compound, space group, functional, result
MnTa₃S₈, P6₃mc, r2SCAN, site-projected magnetic moment of Mn 4.04 Bohr magnetons
CeCo₂As₂, I4/mmm, r2SCAN, site-projected magnetic moment of Ce -0.83 Bohr magnetons; site-projected magnetic moment of Co 1.19 Bohr magnetons; site-projected magnetic moment of As 0.03 Bohr magnetons
PuBr₂, P6₃mc, r2SCAN+rVV10, site-projected magnetic moment of Pu 5.24 Bohr magnetons
Nb₅Mo₄Co, P4/mmm, r2SCAN, site-projected magnetic moment of Co 1.66 Bohr magnetons